Computed values

Task: estimate the GGA-PBEsol result for a (112̄0)-oriented Cd₅SeTe₄ surface (R3m, rhombohedral) (6.8 Å thick layer).
Answer: surface energy per unit area 0.29 J/m^2

Q: What does GGA-PBE give for the (110) surface of rutile TiO2 (P42/mnm) (9.7 Å film) (remark: doubtful: it includes the strain energy of another functional's geometry)?
A: The surface energy per unit area is 0.69 J/m^2.
Experimentally, TiO2 (rutile, P42/mnm) has a mean surface energy of 2.2 J/m² (anhydrous surface).

Task: estimate the MACE-MPA-0 (machine-learned potential) result for the (001) surface of Pd (Fm-3m) (3.9 Å film).
Answer: surface energy per unit area 1.51 J/m^2
As measured, Pd (fcc, Fm-3m) has a mean surface energy of 2.1 J/m².

Q: What does GGA-PBE give for a (112̄0)-oriented WC-type niobium nitride surface (7.3 Å thick layer) (remark: doubtful: it includes the strain energy of another functional's geometry)?
A: The surface energy per unit area is 2.89 J/m^2.

Q: What does SevenNet-l3i5 (machine-learned potential) give for a (111)-oriented TaAg₃ surface (Pm3̄m, cubic) (7.2 Å thick layer)?
A: The surface energy per unit area is 0.93 J/m^2.

Task: estimate the SCAN result for a (0001) slab of SnO₂ (tin dioxide) (P3₂21, trigonal) (8.3 Å thick layer) (remark: doubtful: it includes the strain energy of another functional's geometry).
Answer: surface energy per unit area 0.62 J/m^2

Task: estimate the r2SCAN meta-GGA result for the (010) surface of Ga2AsP (Cm) (17.6 Å film) (remark: doubtful: it includes the strain energy of another functional's geometry).
Answer: surface energy per unit area 0.72 J/m^2

Q: What does GGA-PBEsol give for a (001) slab of LuTaO₄ (lutetium tantalate) (P2/c, monoclinic) (10.5 Å thick layer) (remark: doubtful: it includes the strain energy of another functional's geometry)?
A: The surface energy per unit area is 1.45 J/m^2.

Task: estimate the GGA-PBEsol result for a (112̄0)-oriented NiPt surface (R3̄m, rhombohedral) (9.4 Å thick layer).
Answer: surface energy per unit area 2.37 J/m^2

Task: estimate the PET-MAD-S 1.6 (machine-learned potential) result for a (101)-oriented NaGaSe₂ surface (I4/mcm, tetragonal) (4.9 Å thick layer).
Answer: surface energy per unit area 0.22 J/m^2

Task: estimate the GGA-PBE result for a (112̄0)-oriented GdAgS₂ surface (R3m, rhombohedral) (8.8 Å thick layer).
Answer: surface energy per unit area 0.42 J/m^2

Task: estimate the r2SCAN meta-GGA result for a (100)-oriented TiWGe₂Si₂ surface (C2, monoclinic) (4.2 Å thick layer) (remark: doubtful: it includes the strain energy of another functional's geometry).
Answer: surface energy per unit area 1.44 J/m^2

Task: estimate the GGA-PBEsol result for a (0001)-oriented trigonal tellurium surface (P3₁21, trigonal) (6.0 Å thick layer).
Answer: surface energy per unit area 0.22 J/m^2

Q: What does GGA-PBEsol give for a (001)-oriented ScAg₂ surface (I4/mmm, tetragonal) (9.0 Å thick layer) (remark: doubtful: it includes the strain energy of another functional's geometry)?
A: The surface energy per unit area is 1.61 J/m^2.

Task: estimate the optB88-vdW result for a (110)-oriented zinc-blende cadmium oxide surface (7.3 Å thick layer).
Answer: surface energy per unit area 0.93 J/m^2
In experiments on CdO (Fm-3m), the mean surface energy is 0.5 J/m² (rough surface enthalpy from heat of dissolution of powder, heat of solution calorimetry).

Task: estimate the r2SCAN meta-GGA result for the (100) surface of Tl2AlInSe4 (I-42m) (4.0 Å film).
Answer: surface energy per unit area 0.24 J/m^2